Calculated properties

* Cl2 I1 N1 Zn3 [No. 6]: PBEsol+SOC calculated minimum vertical band gap 1.261 eV
* Na3TaSSe3 [R3m], on the lattice of Ag3TaSSe3: DD-r2SCANH calculated minimum vertical band gap 4.999 eV
* Cd3GeI8 [R-3m], +1% biaxial strain in the (0001) plane, other dimensions held: HSE06 calculated minimum vertical band gap 3.172 eV
* wurtzite aluminum arsenide: HSE06 calculated minimum vertical band gap 2.556 eV; vs lab value: AlAs (F-43m): smallest direct gap = 3.1 eV (0 K, at zone centre)